Calculated properties

At the DFT-PBEsol level, iron at the ruthenium position (Fe(Ru)) in trigonal Ba3Ru2NiO9 (space group #164) (1 out of 4) (remark: not the ground state) shows a N(E) within ~0.4 eV of E_F of 0.518 states/eV per atom, a spin polarization near the Fermi level of 4.94 %, a net spin magnetic moment per cell of 14.05 μ_B and a largest local spin magnetic moment μ_spin of 2.429 μ_B.
At the mBEEF level, L12-ordered Au3Cu shows a N(E) within ~0.4 eV of E_F of 0.256 states/eV per atom.
According to DFT-PBEsol, hexagonal Nb4AuSiC2 (space group #187) has a N(E) within ~0.4 eV of E_F of 0.499 states/eV per atom.
At the DFT-r2SCAN level, neutral interstitial barium (Ba(i)) in tetragonal Ba4ZnAl (space group #123) (cell size N_atoms = 24) shows a N(E) within ~0.4 eV of E_F of 0.949 states/eV per atom.
At the optPBE-vdW level, neutral antisite tantalum on the tungsten sublattice (Ta(W)) in orthorhombic Ta2WTiC4 (space group #65) (cell size N_atoms = 32) shows a N(E) within ~0.4 eV of E_F of 0.331 states/eV per atom.
According to DFT-PBEsol, a neutral vacant hafnium site (Va(Hf)) in trigonal Ba3Hf2VO9 (space group #164) (cell size N_atoms = 30) (remark: doubtful) has a N(E) within ~0.4 eV of E_F of 0.461 states/eV per atom.
According to DFT-r2SCAN, platinum at the nickel position (Pt(Ni)) in hexagonal Mg5Ni (space group #189) (1 out of 6) has a N(E) within ~0.4 eV of E_F of 0.411 states/eV per atom.
According to DFT-r2SCAN, magnesium at the silver position (Mg(Ag)) in tetragonal Ca2Pd3AgAs4 (space group #115) (1 out of 4) has a N(E) within ~0.4 eV of E_F of 0.338 states/eV per atom.
According to rMS-RPBEl, orthorhombic Mg3Y2Au2 (space group #65) has a N(E) within ~0.4 eV of E_F of 0.586 states/eV per atom.
At the OFR2 level, Hf3TiMo8 (space group P-4m2) shows a N(E) within ~0.4 eV of E_F of 0.607 states/eV per atom.
At the DFT (LDA) level, tetragonal TiNb2Cu (space group #99) shows a N(E) within ~0.4 eV of E_F of 1.036 states/eV per atom.
At the SCAN+rVV10 level, neutral antisite aluminum on the cobalt sublattice (Al(Co)) in tetragonal IrCo2Al3 (space group #123) (cell size N_atoms = 24) shows a N(E) within ~0.4 eV of E_F of 0.262 states/eV per atom, a spin polarization near the Fermi level of 25.00 %, a net spin magnetic moment per cell of 4.173 μ_B and a largest local spin magnetic moment μ_spin of 0.869 μ_B.